Calculated properties

Within DFT (PBEsol), the band of the Si-O stretch of OH bonded to Hf and Si (mixed with the torsion of OH bonded to Si; 2 modes per cell) at the reacting site before the step Hf-O-H* + AlMe3 → Hf-O-AlMe2* + CH4 (earlier: HfCl4 binds at O-H and loses Cl as HCl, then H2O replaces the grafted group's Cl with OH, releasing HCl (three times)) on Q³ α-cristobalite SiO2(101) surface (4.9 SiOH nm⁻²) (computational cell 1.6 nm² in area) (remark: such values missed their lab check in r2SCAN+rVV10) is found to have an intensity-weighted band center in the harmonic approximation of 845 cm-1.
Within optB86b-vdW on r²SCAN geometries, dissolved K in NiSi [Pnma] (rich limits set by the pure elements or spontaneous vacancies, ignoring other compounds) (remark: the same calculation in r2SCAN missed its lab check; this route is in doubt) is found to have an equilibrium activation energy Q for diffusion via Si vacancies in the Ni-rich limit, measured from its lowest-energy site of 1.01 eV and an equilibrium E_a for Si-vacancy-assisted diffusion from the ground-state site, Si-rich of 2.00 eV.